First-principles data

When the aqueous acid–base equilibrium [Ru(SO₄)(H₂O)₅] ⇌ H⁺ + [Ru(SO₄)(OH)(H₂O)₄]⁻ (ligand, in any protonation state: sulfate) is calculated with ωB97M-V/SMD//B3LYP-D4 with 12 explicit outer waters (remark: this method missed its lab check; the method's mean absolute error on like measurements is 1.6 log units), the pKa value at 25 °C is 9.0 and the standard molar Gibbs energy of reaction at 25 °C is 51.6 kJ/mol.
We ran PBE0-D3(BJ)/SMD//B3LYP-D4 with 12 explicit outer waters on the aqueous equilibrium [VO2(C4H6O6)(H2O)3]⁺ ⇌ [VO(C4H4O6)(OH)(H2O)2] + H2O + H⁺ (ligand, in any protonation state: L-tartrate) (remark: the same calculation in ωB97M-V/SMD missed its lab check; the method's mean absolute error on like measurements is 2.2 log units) and found that its pKa value at 25 °C is -6.9.
We ran ωB97M-V/SMD//B3LYP-D4 with no outer waters and a literature proton hydration energy on the aqueous equilibrium [As(C2H4NO2)(OH)2] + H2O ⇌ [As(C2H4NO2)(OH)3]⁻ + H⁺ (ligand, in any protonation state: glycinate) (remark: this method missed its lab check; the method's mean absolute error on like measurements is 4.1 log units) and found that its pKa value at 25 °C is 7.6 and its standard molar Gibbs energy of reaction at 25 °C is 43.1 kJ/mol.
When the aqueous equilibrium [Y(C4H4O6)(H2O)5]⁺ ⇌ [Y(C4H3O6)(H2O)5] + H⁺ (ligand, in any protonation state: L-tartrate) is calculated with PBE0-D3(BJ)/SMD//B3LYP-D4 with 12 explicit outer waters (remark: the same calculation in ωB97M-V/SMD missed its lab check; the method's mean absolute error on like measurements is 2.2 log units), the pKa value at 25 °C is 6.6.
We ran r²SCAN-D4/SMD//B3LYP-D4 with no outer waters and a literature proton hydration energy on the proton dissociation step [Ti(C₆H₅O₂)(OH)(H₂O)₄]^2+ <=> [Ti(C₆H₄O₂)(OH)(H₂O)₄]^+ + H^+ in water (ligand, in any protonation state: catecholate) (remark: the same calculation in ωB97M-V/SMD missed its lab check; the method's mean absolute error on like measurements is 4.0 log units) and found that its pKa value at 25 °C is -4.9.
When the aqueous-phase conversion of [Au(C₃H₄N₂)(H₂O)]⁺ to [Au(C₃H₄N₂)(OH)] with release of H⁺ (ligand, in any protonation state: pyrazole) is calculated with ωB97M-V/SMD//B3LYP-D4 with 12 explicit outer waters plus a DLPNO-CCSD(T) correction found without them (remark: the same calculation in ωB97M-V/SMD missed its lab check; the method's mean absolute error on like measurements is 1.9 log units), the pKa value at 25 °C is 5.0.
When the aqueous equilibrium [Sn(CH3N5)(OH)(H2O)2]⁺ ⇌ [Sn(CH2N5)(OH)(H2O)2] + H⁺ (ligand, in any protonation state: 5-aminotetrazolate) is calculated with r²SCAN-D4/SMD//B3LYP-D4 with 12 explicit outer waters (remark: the same calculation in ωB97M-V/SMD missed its lab check; the method's mean absolute error on like measurements is 2.6 log units), the pKa value at 25 °C is 0.6.
We ran PBE0-D3(BJ)/SMD//B3LYP-D4 with 12 explicit outer waters on the aqueous equilibrium [Cd(C2H5O7P2)(H2O)4]⁻ ⇌ [Cd(C2H4O7P2)(H2O)4]²⁻ + H⁺ (ligand, in any protonation state: 1-hydroxyethane-1,1-diphosphonate) (remark: the same calculation in ωB97M-V/SMD missed its lab check; the method's mean absolute error on like measurements is 2.2 log units) and found that its pKa value at 25 °C is 8.0.